Formula & Space group & Case & Theory & Remark & Result \\
\hline
the reaction cyclo[CCCH(O)CHCH]* → CCHCHCH(C)O* on Ru(10-11) & - & - & r2SCAN+rVV10//rev-vdW-DF2 & the same calculation in rev-vdW-DF2 missed its lab check; the saddle has no imaginary mode on a rigid slab; DFT didn't follow the whole path & transition-state energy relative to the adsorbed reactant 0.45 eV \\
4H-SiC & P63mc & O on C's site next to a vacancy of Si, 4H polytype, charge -1, spin 1/2, on the hexagonal site of C and the quasi-cubic site of Si, about C1 symmetry, nucleus: Si with 4 C at 1.84 to 1.90 Å, 1.84 Å from the atom with the most spin & PBEsol on HSE06 geometries & - & spin-up minus spin-down electron count in the atom's Voronoi cell 0.017 electrons \\
antipolar orthorhombic (Pbca) HfO$_{2}$ doped with 9.38 cat.% Si & - & fully relaxed, single Hf$_{29}$Si$_{3}$O$_{64}$ SQS & r2SCAN+rVV10 & not checked against measurements; the polar phase is strongly distorted & energy referenced to the polar Pca21 structure 35.6 meV per formula unit \\
amorphous SiO2 with 4.1 OH per nm² & - & reaction [C5H9O2]* + MoO2Cl2 → Cl* + [C5H9O2]MoO2Cl at a full inhibitor layer of pivalic acid (bound by tBuCOOH + OH* → C5H9O2* + H2O; 2.8 per nm²), 1.45 nm² cell, gas at 10 Pa & transition-state theory on rev-vdW-DF2//r2SCAN+rVV10 & not checked against measurements; one patch of a glass that a learned potential made; the slab has a lower form; with estimated vibrations & log10[k(400 °C)/s⁻¹] for the adsorbed precursor state reacting 0.0 \\
Hf adatom on suspended graphene with a double vacancy in which 4 of the edge carbons are substituted by N & - & transition-state structure for through-plane migration across the sheet & r2SCAN+rVV10 & the spin state depends on the k-mesh & Hirshfeld spin moment of Hf 0.84 μ_B; total magnetic moment 1 μ_B \\
gaseous CuBr & - & name: copper monobromide & binary-encounter-Bethe (BEB) theory on Hartree-Fock orbitals with an ωB97M-V threshold & not checked against measurements; its ionization threshold is unsure; Hartree-Fock's electronic state may differ from DFT's & total cross section for ionization by electron impact at 10 eV 0.171 Å²; total cross section for ionization by electron impact at 12 eV 0.999 Å²; total cross section for ionization by electron impact at 15 eV 2.21 Å²; total cross section for ionization by electron impact at 20 eV 3.95 Å²; total cross section for ionization by electron impact at 30 eV 5.98 Å²; total cross section for ionization by electron impact at 50 eV 7.50 Å² \\
O in place of one Al atom 5.5 Å below the Al-terminated γ-TiAl(110) surface & - & indices of the four-atom cell, O relaxes off the site & rev-vdW-DF2 & this method missed its lab check on pure metals & formation energy of substitutional O on the Al site relative to H$_{2}$O(g) − H$_{2}$(g) and Al(s) 0.27 eV \\
amorphous 1:1:2 indium-gallium-zinc oxide & - & Zn atom (bonded to 4 O and 1 H; to 4 O without the defect; 1.87 Å from the defect) at an O vacancy holding one H (charge -1; as H on metal; the missing O was bonded to 1 Ga and 2 Zn; nearest metals Zn at 1.6 Å, Zn at 1.9 Å, Ga at 2.0 Å, Zn at 2.9 Å and Ga at 3.3 Å) & LAK on r2SCAN geometries & such values missed their lab check; a learned potential made the glass; it may ionize in a larger cell; metals trap two of the electrons, and in HSE06 such forms are almost never as stable as charge +1 & ⁶⁷Zn NQCC (C_Q) 28.6 MHz \\